First-principles data

Calculations on C10H7Br5O (P-1) with r2SCAN+rVV10 yield a conduction-band effective mass at 11° from the c axis of 2.6 mₑ, an electron effective mass m* along a direction tilted 14° from the reciprocal axis b* of 6.7 mₑ and an electron effective mass at 8° from the normal to the bc plane of 26 mₑ.
Calculations on ScMgPt (Pnma) with r2SCAN yield an imaginary part of the interband dielectric function at 0.5 eV of 78, an imaginary part of the interband dielectric function at 0.75 eV of 56, an imaginary part of the interband dielectric function at 1 eV of 40, an imaginary part of the interband dielectric function at 1.25 eV of 33, an imaginary part of the interband dielectric function at 1.5 eV of 25 and an imaginary part of the interband dielectric function at 2 eV of 17.
With r2SCAN+U, we obtain for CuMg<sub>2</sub>WO<sub>6</sub> (P1, no. 1) a formation enthalpy of -2.25 eV per atom.
With r2SCAN+rVV10, we obtain for LiTl<sub>3</sub>Cl<sub>6</sub> (P2<sub>1</sub>/c, no. 14) a theoretical minimum direct band gap with spin-orbit coupling of 2.02 eV.
With r2SCAN, we obtain for Mo<sub>10</sub>Si<sub>5</sub>P (I422, no. 97) a Re(ε) at 633 nm of 1.5 and an imaginary dielectric function ε<sub>2</sub>(633 nm) of 23.
With r2SCAN, we obtain for CaMgZn<sub>11</sub> (C2/m, no. 12) a formation enthalpy of -0.12 eV per atom.
Calculations on BaCrS3 (Cm) with r2SCAN yield a formation enthalpy of -1.45 eV per atom.
Calculations on LaGaI<sub>4</sub> (C2/m, no. 12) with r2SCAN+rVV10 yield a m* of holes at 12° from the normal to (001) of 0.47 mₑ, a m<sub>h</sub>* (∥ b) of 0.79 mₑ and an effective hole mass along a direction 12° from the a axis of 1.3 mₑ.
Calculations on trirutile Fe<sub>2</sub>TeO<sub>6</sub> with r2SCAN+U yield a main component V<sub>zz</sub> of the EFG tensor at Fe of 2.21 ×10²¹ V/m², a (V<sub>xx</sub> − V<sub>yy</sub>)/V<sub>zz</sub> at the Fe site of 0.20, a main component V<sub>zz</sub> of the EFG tensor at Te of -2.55 ×10²¹ V/m² and a (V<sub>xx</sub> − V<sub>yy</sub>)/V<sub>zz</sub> at the Te site of 0.98.
With r2SCAN, we obtain for NbFePd4 (Pmmm) a total magnetic moment per atom of 0.00 μB/atom.
With r2SCAN, we obtain for Y<sub>2</sub>Ni<sub>2</sub>Sn<sub>3</sub> (Cmcm, no. 63) an imaginary part of the interband dielectric function at 3 eV of 15 and an imaginary part of the interband dielectric function at 5 eV of 9.2.
Calculations on AgAu<sub>2</sub>Sn<sub>8</sub> (C2/m, no. 12) with r2SCAN yield a distance between the nearest gold and tin atoms of 2.83 Å and a distance between the nearest silver and tin atoms of 2.90 Å.
Calculations on TiIrPtZn (F-43m, no. 216) with r2SCAN yield a reflectance at 450 nm of 45 %, a reflectance at 550 nm of 47 %, a reflectance at 633 nm of 52 % and a reflectance at 650 nm of 52 %.
Calculations on Cs<sub>2</sub>PtSe<sub>2</sub> (Immm, no. 71) with r2SCAN+rVV10 yield a distance between the nearest platinum and selenium atoms of 2.50 Å and a distance between the nearest cesium and selenium atoms of 3.61 Å.
Calculations on Sr4N2HI (R-3m) with r2SCAN yield a size of the H NMR quadrupolar coupling C<sub>Q</sub> of 0.0007 MHz, a H NQR frequency ν<sub>NQR</sub> (highest line) of 0.0005 MHz, a main component V<sub>zz</sub> of the EFG tensor at I of 21.5 ×10²¹ V/m², a (V<sub>xx</sub> − V<sub>yy</sub>)/V<sub>zz</sub> at the I site of 0.00, a size of the I NMR quadrupolar coupling C<sub>Q</sub> of 357 MHz and an I NQR frequency ν<sub>NQR</sub> (highest line) of 107 MHz.
Calculations on NbRuRhGe (I-4m2, no. 119) with r2SCAN yield a Drude plasma frequency of 2.91 eV, a Fermi-surface rms average of v<sub>F</sub> of 4.11 ×10⁵ m/s, a product of resistivity and mean free path of 27.2 ×10⁻¹⁶ Ω m², an ω<sub>p</sub>,min of 2.29 eV, a maximum Drude plasma frequency of 3.86 eV and a ρλ product along the best axis of 16.4 ×10⁻¹⁶ Ω m².
With r2SCAN+rVV10, we obtain for CsK<sub>3</sub>Cu<sub>2</sub>As<sub>2</sub> (Pm, no. 6) a distance to the convex hull of 16 meV per atom, a crystal binding energy relative to isolated atoms of 2.67 eV per atom and a theoretical density of 3.80 g/cm³.
Calculations on IrPTe (Pca2<sub>1</sub>, no. 29) with r2SCAN yield an energy separation between the two highest valence bands of 0.00 eV.
With r2SCAN, we obtain for Sc<sub>8</sub>Ni<sub>2</sub>Ru (C2/m, no. 12) a product of resistivity and electron mean free path along the least favourable axis of 33.0 ×10⁻¹⁶ Ω m².
Calculations on Sr<sub>2</sub>Au<sub>5</sub>Al (I4mm, no. 107) with r2SCAN yield a product of resistivity and electron mean free path along the least favourable axis of 29.7 ×10⁻¹⁶ Ω m².
Calculations on YMg<sub>3</sub>Pt<sub>2</sub> (Pmc2<sub>1</sub>, no. 26) with r2SCAN yield a hyperbolic bandwidth of 0.00 eV and a mean interband ε″ (800–2500 nm) of 39.
With r2SCAN, we obtain for TmZn<sub>3</sub> (Pnma, no. 62) a number of electrons in occupied 5d states per Tm atom of 2.9, a centre of gravity of the occupied Tm 5d states with respect to the Fermi energy of -2.14 eV, a number of electrons in occupied 3d states per Zn atom of 9.9 and a centre of gravity of the occupied Zn 3d states with respect to the Fermi energy of -7.38 eV.
Calculations on full-Heusler LiRh<sub>2</sub>Si with r2SCAN yield a DOS at E<sub>F</sub> of 0.23 per eV per atom.
Calculations on Mg<sub>2</sub>RhAl<sub>4</sub>Ge<sub>2</sub> (I4/mmm, no. 139) with r2SCAN yield a main component V<sub>zz</sub> of the EFG tensor at Al of -2.99 ×10²¹ V/m², a (V<sub>xx</sub> − V<sub>yy</sub>)/V<sub>zz</sub> at the Al site of 0.74, a size of the Al NMR quadrupolar coupling C<sub>Q</sub> of 10.6 MHz, an Al NQR frequency ν<sub>NQR</sub> (highest line) of 2.93 MHz, a main component V<sub>zz</sub> of the EFG tensor at Ge of -3.95 ×10²¹ V/m² and a (V<sub>xx</sub> − V<sub>yy</sub>)/V<sub>zz</sub> at the Ge site of 0.00.